We ran r2SCAN on Ga5CoSc(112) [No. 123] (remark: on (112), next to Ga and Sc) and found that its r2SCAN energy of H2O fragments coadsorbed on neighboring sites is -0.86 eV.
When SnGaSr(10-14) [No. 194] is calculated with r2SCAN (remark: on (10−14), O next to Sr, H to Ga), the r2SCAN energy of H2O fragments coadsorbed on neighboring sites is -1.21 eV.
When the (110) surface of Na15Sn4 [I-43d] is calculated with r2SCAN (remark: on the second side of (110), O next to Na, H to Sn), the r2SCAN energy of H2O fragments coadsorbed on neighboring sites is -1.63 eV.
We ran r2SCAN on the (20-21) surface of HfZr3 [P63/mmc] (remark: on (20−21), O next to Zr, H to Hf and Zr) and found that its r2SCAN energy of H2O fragments coadsorbed on neighboring sites is -3.32 eV.
We ran r2SCAN on IrTaTi4(010) [No. 12] (remark: on (010), O next to Ti, H to Ir, Ta and Ti) and found that its r2SCAN energy of H2O fragments coadsorbed on neighboring sites is -3.35 eV.
When Ru2LiB2(010) [No. 65] is calculated with r2SCAN (remark: on the Li side of (010), O next to Li, H to Ru), the r2SCAN energy of H2O fragments coadsorbed on neighboring sites is -2.16 eV.
We ran r2SCAN on InTa3(110) [No. 223] (remark: on (110), next to Ta) and found that its r2SCAN energy of H2O fragments coadsorbed on neighboring sites is -2.91 eV.
When the (0001) surface of Sr2NiRh3 [R-3m] is calculated with r2SCAN (remark: on (0001), O next to Sr, H to Rh), the r2SCAN energy of H2O fragments coadsorbed on neighboring sites is -1.93 eV.
When Co3HfSi2(100) [No. 12] is calculated with r2SCAN (remark: on the second side of (100), next to Co and Hf), the r2SCAN energy of H2O fragments coadsorbed on neighboring sites is -2.78 eV.
We ran r2SCAN on the (001) surface of Ti2W [C2/m] (remark: on (001), O next to Ti, H to Ti and W) and found that its r2SCAN energy of H2O fragments coadsorbed on neighboring sites is -3.48 eV.
We ran r2SCAN on Sn4Mn4La3(011) [No. 71] (remark: on (011), O next to La and Mn, H to La and Sn) and found that its r2SCAN energy of H2O fragments coadsorbed on neighboring sites is -1.81 eV.
We ran r2SCAN on Pd2Zr4N(111) [No. 227] (remark: on the Zr3N side of (111), O next to Zr, H to N) and found that its r2SCAN energy of H2O fragments coadsorbed on neighboring sites is -2.23 eV.
When the (111) surface of Hf2N [P42/mnm] is calculated with r2SCAN (remark: on (111), O next to Hf, H to N), the r2SCAN energy of H2O fragments coadsorbed on neighboring sites is -2.33 eV.
We ran r2SCAN on BiIn2Ca(111) [No. 123] (remark: on (111), next to Ca and In) and found that its r2SCAN energy of H2O fragments coadsorbed on neighboring sites is -0.46 eV.
We ran r2SCAN on the (110) surface of CaCu2Si [Pnma] (remark: on (110), O next to Ca and Cu, H to Cu) and found that its r2SCAN energy of H2O fragments coadsorbed on neighboring sites is -1.98 eV.
We ran r2SCAN on Sc3AsS(101) [No. 62] (remark: on (101), next to Sc) and found that its r2SCAN energy of H2O fragments coadsorbed on neighboring sites is -3.89 eV.
We ran r2SCAN on the (001) surface of Cu21Ag19 [P1] (remark: on the CuAg side of (001), next to Ag and Cu) and found that its r2SCAN energy of H2O fragments coadsorbed on neighboring sites is 0.01 eV.
We ran r2SCAN on Ti8C3N2(221) [No. 12] (remark: on (221), next to Ti) and found that its r2SCAN energy of H2O fragments coadsorbed on neighboring sites is -2.53 eV.
When MoTa2Ti(110) [No. 216] is calculated with r2SCAN (remark: on (110), O next to Ta and Ti, H to Mo, Ta and Ti), the r2SCAN energy of H2O fragments coadsorbed on neighboring sites is -3.26 eV.
When TiLaN2(001) [No. 129] is calculated with r2SCAN (remark: on (001), O next to La, H to N), the r2SCAN energy of H2O fragments coadsorbed on neighboring sites is -1.61 eV.
When the (112) surface of LiMnZn6 [P4/mmm] is calculated with r2SCAN (remark: on (112), next to Li and Zn), the r2SCAN energy of H2O fragments coadsorbed on neighboring sites is -0.90 eV.
When Ni6NbHf(010) [No. 25] is calculated with r2SCAN (remark: on the HfNi3 side of (010), O next to Hf, H to Ni), the r2SCAN energy of H2O fragments coadsorbed on neighboring sites is -2.15 eV.
We ran r2SCAN on PdNi3Ge4(012) [No. 11] (remark: on (012), O next to Ge, H to Ni and Pd) and found that its r2SCAN energy of H2O fragments coadsorbed on neighboring sites is -0.37 eV.
We ran r2SCAN on Ru2YB2(111) [No. 70] (remark: on (111), O next to Y, H to Ru) and found that its r2SCAN energy of H2O fragments coadsorbed on neighboring sites is -1.90 eV.